Simulation summary

Compound, Space group, Case, Method, Result
ζ′-Ag2Ga, -, -, hybrid DFT (HSE06), "near-Fermi-level density of states (DOS, window half-width ≈ 0.4 eV) 0.289 states/eV per atom"
Mg2CoZn3, R-3m, -, BEEF-vdW, "near-Fermi-level density of states (DOS, window half-width ≈ 0.4 eV) 0.497 states/eV per atom"
ordered Mo0.75W0.25Pt2, C2/m, -, DFT (r2SCAN), "near-Fermi-level density of states (DOS, window half-width ≈ 0.4 eV) 0.553 states/eV per atom; ΔH_mix relative to WPt2 (Immm) and MoPt2 (Immm) -0.848 meV/atom"
Au4 Ca3 Y1, Im-3m, "Mg incorporated on the Ca sublattice (Mg_Ca), site fraction 1/12", DFT (PBEsol), "near-Fermi-level density of states (DOS, window half-width ≈ 0.4 eV) 0.607 states/eV per atom"
Bi1 Ca2 Sb1, R3m, "neutral interstitial Bi (Bi_i), 32 atoms per supercell", r2SCAN+SOC, "near-Fermi-level density of states (DOS, window half-width ≈ 0.4 eV) 0.306 states/eV per atom"
C2 Hf2 N3 Zr3, Cm, "neutral C vacancy (V_C) (next to 6 Zr), 30 atoms per supercell", hybrid DFT (HSE06), "near-Fermi-level density of states (DOS, window half-width ≈ 0.4 eV) 0.244 states/eV per atom"
NiAs-type aluminum monophosphide, -, "Re incorporated on the Al sublattice (Re_Al), site fraction 1/24", DFT (r2SCAN), "near-Fermi-level density of states (DOS, window half-width ≈ 0.4 eV) 0.206 states/eV per atom"
Ta3Ru, Fm-3m, "Fe substituting for Ru, 1 in 8", hybrid DFT (HSE06), "near-Fermi-level density of states (DOS, window half-width ≈ 0.4 eV) 0.608 states/eV per atom"